We ran LDA (VWN) on ordered Al0.25Ga0.75H3 in R-3m, #166 (remark: doubtful: it includes the strain energy of another functional's geometry) and found that its energy of mixing ΔE_mix (reference states: AlH3 and GaH3, both in space group Fd-3m) is 10.07 meV/atom.